Computed values

HSEsol gives InLu5N6 (C2/m) a computed E<sub>g</sub>^dir of 2.427 eV.

PBEsol gives Fe5Ni6Al (Immm) a longest Ni–X distance (X = first-shell neighbor) of 2.542 Å.